Simulation summary

Sr2Ca2Zn2P2BiSb in Cm, no. 8
functional: HSE06 hybrid DFT
average distance from the Zn site to its 4 nearest neighbors: 2.696 Å

Rh2CuZn3 in Cmmm, no. 65, lattice parameters set to Rh2AgZn3 values
functional: DFT (PBEsol)
remark: without LO-TO splitting
highest optical phonon frequency at Γ: 234 cm^-1

AgCuIn2Te4 in I-42m, no. 121, (001)-plane biaxial strain: -1%
functional: N12
lowest zone-centre optic mode frequency (negative when imaginary): 40.06 cm^-1

Ti6Al2As in P-62m, no. 189, lattice parameters set to Ti6Ga2As values
functional: HSE12s
calculated E_gap: 0.00 eV

MgZrAg in P4/nmm, no. 129
functional: DFT (PBEsol)
c-axis resistivity–mean free path product: 17.36 10⁻¹⁶ Ω m²

MgCd4Se4S in P1, no. 1
functional: HSE06 hybrid DFT
mean nearest-neighbour (NN) distance of selenium for a coordination number of 4: 2.642 Å

Ir2InPb in P4/mmm, no. 123
functional: vdW-DF-cx
E_f: 0.31 eV/atom

Ti2Fe3P2 in R3m, no. 160
functional: DFT (PBEsol)
elastic-constant Debye temperature TD: 621.8 K

CdGaAsSe in R3m
functional: HISS+SOC
effective mass of electrons: 0.08 m₀

LaY3Pd4O10 in Pm
functional: DFT (PBEsol)
εs: 19.0

Hf3SnO8 in I-42m
functional: HSE06 hybrid DFT
lowest zone-centre optic mode frequency (negative when imaginary): 57.26 cm^-1

Li2BaSiS4 in I-42m, no. 121
functional: r2SCAN+D4
effective mass of electrons: 0.44 m₀

AlYPd2 in P4/mmm, no. 123, lattice parameters set to MgYPd2 values
functional: TM
density of states within about 0.2 eV of the Fermi energy: 0.494 states/eV per atom
Fermi-surface average of vF: 6.248 10⁵ m/s

CaAl2Te4 in P4/nbm, -1% biaxial strain in the (001) plane
functional: r2SCAN meta-GGA
remark: without LO-TO splitting
highest optical phonon frequency at Γ: 372 cm^-1

Ti4ZrRh in P4/mmm, no. 123, lattice parameters set to Hf4ZrRh values
functional: HSE06 hybrid DFT
density of states within about 0.2 eV of the Fermi energy: 0.752 states/eV per atom

LaNbS4 in I41/a, no. 88
functional: MACE-MPA-0 (machine-learned potential)
remark: doubtful: the cell is unstable against strain in DFT
elastic constant C11: 92.95 GPa
elastic constant C12: 52.32 GPa
elastic constant C13: 46.03 GPa
elastic constant C33: 87.80 GPa
elastic constant C44: 9.94 GPa